r2SCAN's harmonic phonons, and in part a learned potential's expansion of a structure that it relaxed and DFT didn't run on MgAl2O4 spinel [Fd-3m] finished: zero-point shift of the gap, with r2SCAN's phonons = -801 meV, shift of the gap at 300 K from the static crystal's, with r2SCAN's phonons = -893 meV, change of the gap with temperature near 300 K, with r2SCAN's phonons = -0.710 meV/K
a fit to the RPA's screening (on r2SCAN's bands) run on Sc4Ti3O12 [P-1] finished: inverse range of the screening = 1.45 Å⁻¹
r2SCAN+rVV10 run on Mg2Cd2TeSe3 [P-4m2] finished: bulk modulus = 49 GPa
strained cells' levels (r2SCAN, without spin-orbit coupling) run on CuGa3As2Te2 [C2], temperature: 600, bands: hse06, carriers: electrons, doping: 19 finished: electrons' deformation potential = 6.0 eV
r2SCAN run on Mg2Ag5Cd5 [C2/m] finished: plasma energy in r2SCAN = 7.86 eV, resistivity at 300 K of a square wire 8 nm wide in r2SCAN = 17.2 μΩ cm, phonon-limited resistivity at 77 K by Ziman's formula in r2SCAN = 1.13 μΩ cm, Drude lifetime of the electrons at 300 K in r2SCAN = 14.7 fs, rise of the phonon-limited resistivity with temperature at 300 K in r2SCAN = 0.345 % per K, ratio of the highest to the lowest resistivity by direction = 1.03
r2SCAN+rVV10 run on La5As4Br [I4/m] finished: shear modulus = 40 GPa, Young's modulus = 100 GPa
HSE06 run on Ga2GeTe [I-42d] finished: calculated least direct gap = 1.03 eV
r2SCAN run on NdAg3Te3 [R-3], (10-11) surface finished: surface energy = 0.31 J/m2